Simulation summary

WIrO$_5$ (space group Amm2, orthorhombic) (+2% uniaxial deformation along [010], cell otherwise fixed) was studied in DFT (PBE), where its density of electronic states g(E) within roughly 0.2 eV on either side of the Fermi level equals 0.259 states/eV per atom. beta-Si3N4 (space group P63/m) was studied in DFT (PBE), where its directionally averaged hole effective mass (harmonic mean) equals 1.043 mₑ. Within DFT (PBE), SnPbCs$_2$Br$_6$ (space group P4/mmm, tetragonal) (+2.4% uniaxial deformation along [100]) is found to have a cell volume per atom of 43.0 Å3/atom. Ge$_3$C (space group P3m1, trigonal) (-0.8% isotropic strain within the (0001) plane) was studied in DFT (PBE) (remark: doubtful), where its Fermi velocity averaged over the Fermi surface equals 4.619 10⁵ m/s. CdY$_2$Se$_4$ (space group P3m1, trigonal) (pressurized to 1 GPa) was studied in revTPSS, where its m$_e$* equals 0.78 mₑ. Within PBE+U, Li3Cr3FeO8 (space group P-1) is found to have a largest local magnetic moment (spin contribution) of 4.270 μB. Cu$_3$Ni (space group Cmmm, orthorhombic) was studied in DFT (PBEsol), where its density of electronic states g(E) within roughly 0.2 eV on either side of the Fermi level equals 0.508 states/eV per atom and its Fermi velocity averaged over the Fermi surface equals 5.475 10⁵ m/s. elpasolite CLYC (pressurized to 6 GPa) was studied in DFT (PBE), where its static dielectric constant equals 7.2. Within PW91, MgZnO2 (space group Pmn21) (-1.6% uniaxial strain along [001]) is found to have a calculated VBM–CBM gap of 1.70 eV. Experiment gives Mg0.5Zn0.5O (alloy) a band gap of 4.5 eV (film, metastable solid solution). ZnIr$_2$B$_2$ (space group I4/mmm, tetragonal) (under biaxial strain of -3.6% in the (001) plane, other dimensions fixed) was studied in PET-OMAD-S+D3(BJ) (machine-learned potential), where its softest optical mode frequency at q = 0 (negative if unstable) equals 146.7 cm⁻¹. Within PET-MAD-S 1.6 (machine-learned potential), Si$_4$Ge$_3$Sn (space group Pm, monoclinic) (+1.5% isotropic strain within the (100) plane) is found to have a cell volume per atom of 23.3 Å3/atom. Within DFT (PBE), Zr$_2$HfGeO$_8$ (space group P$\bar{4}$m2, tetragonal) (pressurized to 2.5 GPa) is found to have a m$_e$* of 0.35 mₑ.